Simulation summary

| compound | symmetry | theory | remark | result |
|---|---|---|---|---|
| tetragonal KSbF₆ | P4₂/mcm | DFT-r2SCAN | has imaginary modes | lowest phonon frequency ω_min (imaginary shown as negative) -28 cm^-1; max. phonon frequency 687 cm^-1; maximum longitudinal phonon frequency at the Gamma point 687 cm^-1 |
| SrGa2SiO6 | C2/c | DFT-r2SCAN | has imaginary modes | lowest phonon frequency ω_min (imaginary shown as negative) -36 cm^-1; max. phonon frequency 1105 cm^-1; maximum longitudinal phonon frequency at the Gamma point 1105 cm^-1 |
| γ-Ti₃O₅ | C2/c | r2SCAN+U | has imaginary modes | lowest phonon frequency ω_min (imaginary shown as negative) -108 cm^-1 |
| Sr₃GeS₄ | Pmn2₁ | r2SCAN+rVV10 | has imaginary modes | lowest phonon frequency ω_min (imaginary shown as negative) -40 cm^-1; max. phonon frequency 313 cm^-1; maximum longitudinal phonon frequency at the Gamma point 313 cm^-1 |